DFT results

Formula & Symmetry & Functional & Net moment [μB per atom] \\
\hline
Ni3PtFe2 & P4/mmm & PBEsol & 1.23 \\